DFT results

Within r²SCAN, intermetallic Sr3Au2Ga3 (No. 63) is found to have a mean Bader basin volume (Sr) of 20.8 Å³, a mean Bader basin volume (Au) of 33.4 Å³ and a mean Bader basin volume (Ga) of 28.8 Å³.

intermetallic PtAu (No. 65) was studied in r²SCAN, where its mean interband ε2 from 800 to 2500 nm equals 32.

Within r²SCAN, PdSbO4 (No. 13) is found to have an electrons per atom (filled shells, Pd 4d) of 8.1, a band centre from the valence band top (filled shells, Pd 4d) of -3.62 eV, an electrons per atom (filled shells, Sb 5s) of 0.7, a band centre from the valence band top (filled shells, Sb 5s) of -9.69 eV, an electrons per atom (filled shells, Sb 5p) of 1.1 and a band centre from the valence band top (filled shells, Sb 5p) of -6.31 eV.

intermetallic ZrFeAl5 (No. 123) was studied in r²SCAN, where its electrons per atom (filled shells, Zr 4d) equals 3.5, its band centre from the Fermi level (filled shells, Zr 4d) equals -2.67 eV, its electrons per atom (filled shells, Fe 3d) equals 7.2, its band centre from the Fermi level (filled shells, Fe 3d) equals -1.99 eV, its electrons per atom (filled shells, Al 3p) equals 2.1 and its band centre from the Fermi level (filled shells, Al 3p) equals -3.76 eV.

Within r²SCAN, intermetallic ScMn2Pt9 (No. 123) (remark: metallic, and in good metals electrons carry most of the heat) is found to have a bulk over shear modulus of 2.47, a longitudinal sound speed of 4.46 km/s, a transverse sound speed of 2.29 km/s, a mean sound speed of 2.56 km/s, a Debye temperature of 308 K and a minimum lattice thermal conductivity of 0.82 W/(m K).

Within r2SCAN+U+rVV10, the thallium nickel manganese oxide Tl2NiMn2O6 (No. 148) is found to have an effective density of valence states at 300 K of 3.4e+18 per cm³, a distance to the next valence band of its spin of 0.62 eV and a distance to the valence top of the other spin of 0.08 eV.

Within r2SCAN+rVV10, SrCaSeS (R3m) is found to have a bulk modulus of 54 GPa.

Within r2SCAN+rVV10, C16H17NO3 (No. 2) is found to have a formation energy of -0.22 eV/atom.

Within r2SCAN+rVV10, intermetallic Sr3CaPt (No. 15) is found to have a states at the Fermi level of 0.55 per eV per atom.

Within r²SCAN, ordered Zr0.5Ti0.5Ir (No. 123) is found to have a magnetic moment of 0.04 μB/atom.

the nickel vanadium sulfide Ni3V2S8 (No. 55) was studied in r²SCAN, where its electron mass (along c) equals 0.39 m_e, its electron mass (along a) equals 23 m_e and its electron mass (along b) equals 34 m_e.

intermetallic La2Ag2Zn (No. 12) was studied in r²SCAN, where its formation energy equals -0.29 eV/atom.

the barium gold selenide Ba2AuSe (No. 63) was studied in r2SCAN+rVV10, where its permittivity at 633 nm (ε1) equals 4.2 and its permittivity at 633 nm (ε2) equals 2.0.

YAu2Bi (Fm-3m) was studied in r²SCAN, where its electrons per atom (filled shells, Y 4d) equals 2.1, its band centre from the Fermi level (filled shells, Y 4d) equals -3.13 eV, its electrons per atom (filled shells, Au 5d) equals 9.6, its band centre from the Fermi level (filled shells, Au 5d) equals -4.90 eV, its electrons per atom (filled shells, Bi 6s) equals 1.8 and its band centre from the Fermi level (filled shells, Bi 6s) equals -11.27 eV.

Experimentally, ZnTeO3 (Pbca) has a formation enthalpy of -717.4 kJ/mol, or -1.487 eV/atom (crystalline). Within r²SCAN, ZnTeO3 (No. 62) is found to have a formation energy of -1.25 eV/atom.

the yttrium magnesium germanide YMg2Ge (No. 123) was studied in r²SCAN, where its absorption of a small sphere in water (400 to 700 nm) equals 15 μm²/μm³ and its absorption of a small sphere in water (700 to 1350 nm) equals 6.7 μm²/μm³.